DFT results

## Sc4Co [I4/m], +1% biaxial strain in the (100) plane
r²SCAN+rVV10 results
density of states within about 0.2 eV of the Fermi energy: 1.105 states/eV per atom

## CdY2Ag [P4/mmm], on the lattice of MgY2Ag
r²SCAN+SOC results
density of states within about 0.2 eV of the Fermi energy: 0.738 states/eV per atom
mean Fermi speed: 3.866 10⁵ m/s

## Ir-Pd-Ga compound Ir₂PdGa₃ [P4/mmm]
v2-sregTM results
density of states within about 0.2 eV of the Fermi energy: 0.238 states/eV per atom

## Zn₃GeN [Pm3̄m]
r²SCAN+SOC results
density of states within about 0.2 eV of the Fermi energy: 0.418 states/eV per atom